Computed values

| formula | space group | system | method | remark | result |
|---|---|---|---|---|---|
| Ta$_3$W$_2$C$_5$ | Immm | - | r²SCAN | - | density of states within about 0.2 eV of the Fermi energy 0.356 states/eV per atom |
| Pb3Sn2HgTe6 | Pm | As substituting for Te (next to 5 Pb and 1 Sn), 1 in 12 | GGA-PBEsol | - | density of states within about 0.4 eV of the Fermi energy 0.353 states/eV per atom |
| La2PdNiCu | P21/m | (110) surface, 14.1 Å film | HSE | doubtful: it includes the strain energy of another functional's geometry | surface energy per unit area 1.10 J m⁻² |
| TaCu3Zn2 | P4/mmm | Sn substituting for Ta, 1 in 4 | r²SCAN+SOC | - | density of states within about 0.4 eV of the Fermi energy 0.340 states/eV per atom |
| PdNi$_2$Zn$_3$ | - | (110)-cut slab, around 8 angstroms thick, outermost nickel swapped out for copper | DFT-LDA | - | vacuum work function 4.75 eV |
| CaPdBN | P4/nmm | C$_\text{N}$, 1-in-8 replacement | GGA-PBEsol | - | calculated gap between the highest occupied and lowest unoccupied levels 0.000 eV |
| LaPt$_2$ZnSi(100) surface | P4/nmm | 8.4 Å thick film | r²SCAN | - | calculated band-gap energy 0.00 eV |
| NbCl$_2$I$_2$ | Immm | - | GW (G₀W₀@r²SCAN) | - | calculated width of the largest electronic gap close to E$_F$ 1.985 eV; calculated gap between the highest occupied and lowest unoccupied levels 1.985 eV |
| Li4SrAs2 | R-3m | S substituting for As, 1 in 14 | BLYP+D3 | doubtful | net spin magnetic moment per cell 0.234 Bohr magnetons; largest single-site spin moment (m$_{max}$) 0.013 Bohr magnetons |
| tetragonal diiron boride | I4/mcm | Cd$_\text{Fe}$, 1-in-16 replacement | HSE | - | density of states within about 0.4 eV of the Fermi energy 0.279 states/eV per atom; spin polarization ratio near the Fermi energy -10.98 %; net spin magnetic moment per cell 39.25 Bohr magnetons; largest single-site spin moment (m$_{max}$) 2.992 Bohr magnetons |
| Co$_2$AgAl$_4$ | R-3m | - | GGA-PBEsol | - | lowest zone-center optical phonon frequency (negative if imaginary) 54.52 cm⁻¹ |
| WAl(101) surface | P4/nmm | 11.3 Å thick film | r²SCAN+SOC | - | vacuum work function 3.95 eV |